RPBE//r2SCAN+rVV10 gives the etch step (*Si)3SiBr + HCl(g) → (*Si)2SiBrCl + *SiH (HCl breaking the Si-Si back bond) on Si(111), with one Br on each top Si atom (1.15 nm² cell) (remark: not checked against measurements) an adsorption energy before reaction (negative if bound) of 0.04 eV and a reaction energy (from the separated reactants to the product) of 2.82 eV.
RPBE//r2SCAN+rVV10 predicts that the reaction O-P(NMe2)2* + H2O → O-P(NMe2)(OH)* + HNMe2 (co-reactant's ligand exchange; following O-H* + P(NMe2)3 → O-P(NMe2)2* + HNMe2; the grafted P is bonded to one O of the surface) on α-cristobalite SiO$_{2}$(101) surface with 4.9 single silanol groups/nm² (slab area 1.63 nm² per cell) (remark: not checked against measurements) has an adsorption energy before reaction (negative if bound) of -0.40 eV, a reaction energy (from the separated reactants to the separated products) of -0.48 eV, a reaction energy (from the separated reactants to the adsorbed products, before desorption) of -0.90 eV and a desorption energy of the gaseous product of 0.42 eV.
HSE06-D3(BJ)//r2SCAN+rVV10 with a ωB97M-V cluster correction gives the etch step (*Ge)2(*GeF)GeF + H2O(g) → (*Ge)2GeF(OH) + *GeHF (H2O breaking the Ge-Ge dimer bond) on Ge(100)-2×1 with the dangling bond of every dimer atom saturated by one F (supercell cross-section 1.28 nm²) (remark: not checked against measurements) an adsorption energy before reaction (negative if bound) of -0.69 eV and a reaction energy (from the separated reactants to the product) of -0.78 eV.